compound & symmetry & system & functional & remark & net moment [μB per atom] \\
\hline
TiLuSc2O6 & R32 & - & DFT-PBE & - & 0.10 \\
Fe2Tl & Cmmm & - & DFT-PBE & not the ground state & 0.00 \\
CoFe$_7$ & Cmmm & - & PW91 & - & 2.19 \\
Fe$_6$Mg$_4$O$_{13}$ & Fmm2 & - & DFT (r2SCAN) & - & 0.00 \\
CrTiCN & Pm & - & HSEsol & - & 0.00 \\
SrCaHfIrO6 & I-4 & +2.25% uniaxial strain along [100] & DFT-PBEsol & - & 0.08 \\
Fe$_6$NbGe$_6$ & P6/mmm & - & DFT-PBE & - & 0.66 \\
AlFeLa$_2$O$_6$ & R-3 & [0001] axis strained uniaxially by -1.5% & DFT-PBE & - & 0.50 \\
Ni$_4$Co$_3$Mn$_3$ & P4mm & - & SCAN & - & 1.87 \\
Sn$_3$CuO$_4$ & - & two-dimensional structure, ΔL/L$_0$ = +6% along the in-plane direction orthogonal to a shortest lattice vector, other dimensions clamped & PBEsol+D3 & - & 0.00 \\
Ru$_3$V$_2$La$_5$ & I2$_1$3 & - & DFT-PBE & - & 0.41 \\
NdFeO3 & Pm-3m & at 20 GPa & DFT (r2SCAN) & not the ground state & 1.31 \\
MnBr$_2$ & C2/m & under 1.5 GPa & vdW-DF-C09 & - & 0.00 \\
Fe$_4$Bi$_3$LaO$_{12}$ & Pm & - & PBE+U & - & 0.00 \\
NiLaBaO$_4$ & Cmcm & - & DFT (r2SCAN) & - & 0.14 \\
SnAl$_5$Cr$_2$ & C2/m & - & DFT-PBE & - & 0.03 \\